DFT results

Task: estimate the r²SCAN result for A15 Zr3Sn.
Answer: computed band gap E_g 0.0 eV
Experiment gives it a band gap of 0 eV (A15, a metal, no gap).

Q: What does PBE give for rhombohedral lithium hydrogen selenide (LiHSe) in R-3?
A: The computed band gap E_g is 3.1 eV.

Task: estimate the PBE result for Nb2CS2 in P63/mmc.
Answer: computed band gap E_g 0.0 eV
Experimentally, Nb2CS2 (MXene) has a band gap of 0 eV (a metal, no gap).

Q: What does GW (G0W0 from r2SCAN) give for LiBePO4 in I-4?
A: The computed band gap E_g is 10.4 eV.